## SnPtS4 (P-3m1, No. 164)
PBE0 results
computed energy band gap: 1.96 eV

## HfTi3N4 (Cmmm), +1.5% shear strain between [100] and [010]
PBEsol results
computed energy band gap: 0.00 eV